First-principles data

r2SCAN predicts that interstitial B at the coincidence interface of RuAl(110) with O-terminated α-quartz SiO2(0001) (one solute atom per 1.26 nm², matched at 10:6 surface cells, rotated by 0°, SiO2 strained by 1.1% and -1%) (remark: not checked against measurements; an idealized interface, with no sites tried inside the SiO2; the partner has distorted; a lower, rearranged form isn't counted; may not be fully relaxed; the host has moments that may be an artifact; the interface was relaxed in a higher electronic state) has an energy of the solute at its most stable segregation site minus that at an interstitial site in bulk RuAl of -1.46 eV.